Simulation summary

HSE06 on r2SCAN geometries gives an In atom (bonded to 7 O; to 6 O without the defect; 3.79 Å from the defect) at an O vacancy holding one H (charge -1; as H on metal; the missing O was bonded to 1 In and 2 Ga; nearest metals Ga at 1.6 Å, In at 1.7 Å, Ga at 2.1 Å, Ga at 3.2 Å and Ga at 3.8 Å) in amorphous In-Ga-O with In:Ga = 1:2 (remark: such values missed their lab check, which had only other elements; a learned potential made the glass; metals trap two of the electrons, and in HSE06 such forms are almost never as stable as charge +1) a ¹¹⁵In quadrupolar coupling constant C_Q of 246 MHz.
LAK on r2SCAN geometries predicts that an In atom (bonded to 5 O; 2.88 Å from the defect) at interstitial H (charge +1; as a hydroxyl; nearest metals In at 2.5 Å, In at 2.7 Å, In at 2.7 Å, In at 2.8 Å and In at 2.9 Å) in amorphous In-Ga-O with In:Ga = 2:1 (remark: such values missed their lab check, which had only other elements; a learned potential made the glass) has a ¹¹⁵In quadrupolar coupling constant C_Q of 203 MHz.
DFT-r2SCAN gives an In atom (bonded to 5 O at 2.07 to 2.28 Å) in amorphous In-Zn-O with In:Zn = 2:1 (defect-free, quenched sample 6) (remark: such values missed their lab check, which had only other elements; a learned potential made the glass) a ¹¹⁵In quadrupolar coupling constant C_Q of -228 MHz and an electric field gradient asymmetry parameter of 0.69.
HSE06 on r2SCAN geometries gives an In atom (bonded to 5 O at 2.06 to 2.20 Å) in amorphous In-Ga-O with In:Ga = 3:1 (defect-free, quenched sample 7) (remark: such values missed their lab check, which had only other elements; a learned potential made the glass) a ¹¹⁵In quadrupolar coupling constant C_Q of -170 MHz.
DFT-r2SCAN gives an In atom (bonded to 6 O; 2.87 Å from the defect) at interstitial H (charge -1; as a hydroxyl; nearest metals In at 2.6 Å, Zn at 2.6 Å, In at 2.6 Å, In at 2.9 Å and Zn at 2.9 Å) in amorphous In-Zn-O with In:Zn = 1:1 (remark: such values missed their lab check, which had only other elements; a learned potential made the glass; metals trap two of the electrons, and in HSE06 such forms are almost never as stable as charge +1; includes a lasting rearrangement of the glass) a ¹¹⁵In quadrupolar coupling constant C_Q of -206 MHz and an electric field gradient asymmetry parameter of 0.89.
DFT-r2SCAN predicts that an In atom (bonded to 6 O; to 7 O without the defect; 3.68 Å from the defect) at an O vacancy (charge +2; the missing O was bonded to 1 In and 2 Zn; nearest metals In at 2.2 Å, Zn at 2.3 Å, Zn at 2.5 Å, In at 3.2 Å and In at 3.7 Å) in amorphous In-Zn-O with In:Zn = 5:1 (remark: such values missed their lab check, which had only other elements; a learned potential made the glass; the sign means little, as η is near 1) has a ¹¹⁵In quadrupolar coupling constant C_Q of -264 MHz and an electric field gradient asymmetry parameter of 0.91.
LAK on r2SCAN geometries predicts that an In atom (bonded to 4 O; 3.25 Å from the defect) at an O vacancy holding one H (charge -1; as H on metal; the missing O was bonded to 1 In, 1 Ga and 2 Zn; nearest metals Ga at 1.9 Å, Zn at 2.1 Å, In at 2.4 Å, Zn at 2.6 Å and In at 3.3 Å) in amorphous In-Ga-Zn oxide (In:Ga:Zn = 1:1:4) (remark: such values missed their lab check, which had only other elements; a learned potential made the glass; it may ionize in a larger cell; metals trap two of the electrons, and in HSE06 such forms are almost never as stable as charge +1; the sign means little, as η is near 1) has a ¹¹⁵In quadrupolar coupling constant C_Q of 114 MHz.
LAK on r2SCAN geometries gives an In atom (bonded to 5 O; 2.89 Å from the defect) (the lower in coupling of 2 such) at interstitial H (charge -1; as H on metal; nearest metals In at 1.8 Å, Ga at 2.3 Å, In at 2.9 Å, In at 2.9 Å and In at 3.7 Å) in amorphous oxide with a metal composition of In:Ga:Zn = 10:1:1 (remark: such values missed their lab check, which had only other elements; a learned potential made the glass; usually not the lowest form at this charge) a ¹¹⁵In quadrupolar coupling constant C_Q of -222 MHz.
HSE06 on r2SCAN geometries predicts that an In atom (bonded to 5 O; 3.14 Å from the defect) at an O vacancy (charge 0; the missing O was bonded to 3 In; nearest metals In at 1.7 Å, In at 2.1 Å, In at 2.5 Å, In at 3.1 Å and In at 3.1 Å) in amorphous oxide with a metal composition of In:Ga:Zn = 4:1:1 (remark: such values missed their lab check, which had only other elements; a learned potential made the glass; it may ionize in a larger cell) has a ¹¹⁵In quadrupolar coupling constant C_Q of -297 MHz.
LAK on r2SCAN geometries gives an In atom (with a share of the trapped electrons; neighbours O at 2.12, 2.18, 2.20 and 2.32 Å; nearest metal Ga at 2.68 Å; 2.12 Å from the defect) at an O vacancy (charge 0; the missing O was bonded to 2 In, 1 Ga and 1 Zn; nearest metals Ga at 1.5 Å, In at 2.1 Å, In at 2.6 Å, Zn at 2.9 Å and Zn at 3.0 Å) in amorphous oxide with a metal composition of In:Ga:Zn = 3:2:1 (remark: such values missed their lab check, which had only other elements; a learned potential made the glass) a ¹¹⁵In quadrupolar coupling constant C_Q of -229 MHz and an electric field gradient asymmetry parameter of 0.68.
HSE06 on r2SCAN geometries predicts that an In atom (bonded to 4 O and 1 H; to 5 O without the defect; 2.03 Å from the defect) at an O vacancy with one H 4.3 Å away (charge -1; as H on metal; the missing O was bonded to 1 In and 2 Ga; the metals nearest to the vacant site are Ga at 1.6 Å, Ga at 1.7 Å, In at 1.8 Å, Ga at 2.7 Å and Ga at 4.2 Å) in amorphous In-Ga-O with In:Ga = 1:1 (remark: such values missed their lab check, which had only other elements; a learned potential made the glass; metals trap two of the electrons, and in HSE06 such forms are almost never as stable as charge +1; the sign means little, as η is near 1) has a ¹¹⁵In quadrupolar coupling constant C_Q of 113 MHz.
LAK on r2SCAN geometries gives an In atom (bonded to 5 O; to 6 O without the defect; 2.23 Å from the defect) at an O vacancy (charge +2; the missing O was bonded to 2 In and 2 Zn; nearest metals Zn at 1.7 Å, In at 2.2 Å, In at 2.3 Å, Zn at 2.9 Å and Zn at 3.2 Å) in amorphous In-Zn-O with In:Zn = 1:2 (remark: such values missed their lab check, which had only other elements; a learned potential made the glass) a ¹¹⁵In quadrupolar coupling constant C_Q of 216 MHz.
HSE06 on r2SCAN geometries predicts that an In atom (bonded to 6 O; 3.81 Å from the defect) at an O vacancy holding two H (charge +2; as one H on metal and a hydroxyl; the missing O was bonded to 2 In and 1 Ga; nearest metals Ga at 1.7 Å, In at 2.3 Å, In at 2.9 Å, In at 3.3 Å and Zn at 3.4 Å) in amorphous oxide with a metal composition of In:Ga:Zn = 3:1:1 (remark: such values missed their lab check, which had only other elements; a learned potential made the glass; includes a lasting rearrangement of the glass) has a ¹¹⁵In quadrupolar coupling constant C_Q of -257 MHz.
DFT-r2SCAN predicts that an In atom (bonded to 5 O at 2.09 to 2.22 Å) in amorphous oxide with a metal composition of In:Ga:Zn = 2:1:3 (defect-free, quenched sample 3) (remark: such values missed their lab check, which had only other elements; a learned potential made the glass) has a ¹¹⁵In quadrupolar coupling constant C_Q of 69 MHz and an electric field gradient asymmetry parameter of 0.24.
LAK on r2SCAN geometries gives an In atom (with a share of the trapped electrons; neighbours O at 2.07, 2.16 and 2.23 Å; nearest metal Ga at 2.64 Å; 1.25 Å from the defect) at an O vacancy (charge 0; the missing O was bonded to 1 In, 1 Ga and 1 Zn; nearest metals In at 1.3 Å, Ga at 1.7 Å, Zn at 3.2 Å, In at 3.4 Å and Zn at 3.5 Å) in amorphous oxide with a metal composition of In:Ga:Zn = 1:2:1 (remark: such values missed their lab check, which had only other elements; a learned potential made the glass; includes a lasting rearrangement of the glass) a ¹¹⁵In quadrupolar coupling constant C_Q of -403 MHz and an electric field gradient asymmetry parameter of 0.73.
LAK on r2SCAN geometries predicts that an In atom (bonded to 4 O; 2.99 Å from the defect) at interstitial H (charge -1; as H on metal; nearest metals Ga at 1.6 Å, Ga at 2.0 Å, Ga at 2.9 Å, In at 3.0 Å and Zn at 3.3 Å) in amorphous oxide with a metal composition of In:Ga:Zn = 1:3:6 (remark: such values missed their lab check, which had only other elements; a learned potential made the glass; usually not the lowest form at this charge) has a ¹¹⁵In quadrupolar coupling constant C_Q of -166 MHz.
DFT-r2SCAN gives an In atom (bonded to 5 O; 3.57 Å from the defect) at interstitial H (charge -1; as a hydroxyl; nearest metals Zn at 2.6 Å, In at 2.6 Å, Ga at 2.6 Å, Zn at 2.6 Å and Ga at 2.7 Å) in amorphous oxide with a metal composition of In:Ga:Zn = 5:1:3 (remark: such values missed their lab check, which had only other elements; a learned potential made the glass; it may ionize in a larger cell; metals trap two of the electrons, and in HSE06 such forms are almost never as stable as charge +1; includes a lasting rearrangement of the glass; the sign means little, as η is near 1) a ¹¹⁵In quadrupolar coupling constant C_Q of -222 MHz and an electric field gradient asymmetry parameter of 0.97.
DFT-r2SCAN predicts that an In atom (with a share of the trapped electrons; neighbours O at 2.08, 2.13, 2.13 and 2.32 Å; H at 2.36 Å; nearest metal Ga at 2.78 Å; 2.23 Å from the defect) at an O vacancy with one H 2.2 Å away (charge -1; as H on metal; the missing O was bonded to 3 In and 1 Ga; the metals nearest to the vacant site are Ga at 1.6 Å, In at 2.2 Å, In at 2.5 Å, In at 2.5 Å and Ga at 3.4 Å) in amorphous oxide with a metal composition of In:Ga:Zn = 2:1:2 (remark: such values missed their lab check, which had only other elements; a learned potential made the glass; it may ionize in a larger cell; metals trap two of the electrons, and in HSE06 such forms are almost never as stable as charge +1) has a ¹¹⁵In quadrupolar coupling constant C_Q of 199 MHz and an electric field gradient asymmetry parameter of 0.65.
LAK on r2SCAN geometries gives an In atom (neighbours O at 2.14, 2.17, 2.23, 2.31 and 2.34 Å; H at 1.81 Å; nearest metal Zn at 2.75 Å; 1.81 Å from the defect) at interstitial H (charge -1; as H on metal; nearest metals In at 1.8 Å, Zn at 1.8 Å, Zn at 2.8 Å, Zn at 2.9 Å and Zn at 3.0 Å) in amorphous In-Zn oxide (In:Zn = 1:5) (remark: such values missed their lab check, which had only other elements; a learned potential made the glass; usually not the lowest form at this charge) a ¹¹⁵In quadrupolar coupling constant C_Q of 165 MHz and an electric field gradient asymmetry parameter of 0.78.
HSE06 on r2SCAN geometries gives an In atom (bonded to 5 O; 3.74 Å from the defect) at an O vacancy holding one H (charge +1; as H on metal; the missing O was bonded to 1 In, 1 Ga and 1 Zn; nearest metals Zn at 1.8 Å, In at 2.0 Å, Ga at 2.5 Å, Ga at 3.3 Å and In at 3.7 Å) in a-InGaZnO₄ model prepared by cooling at 3 K/ps (remark: such values missed their lab check, which had only other elements; a learned potential made the glass) a ¹¹⁵In quadrupolar coupling constant C_Q of 120 MHz.
LAK on r2SCAN geometries gives an In atom (bonded to 4 O; to 5 O without the defect; 2.81 Å from the defect) at an O vacancy holding one H (charge +1; as H on metal; the missing O was bonded to 2 In and 2 Ga; nearest metals Ga at 1.9 Å, Ga at 2.4 Å, In at 2.4 Å, In at 2.8 Å and In at 3.4 Å) in amorphous oxide with a metal composition of In:Ga:Zn = 2:3:1 (remark: such values missed their lab check, which had only other elements; a learned potential made the glass) a ¹¹⁵In quadrupolar coupling constant C_Q of 536 MHz.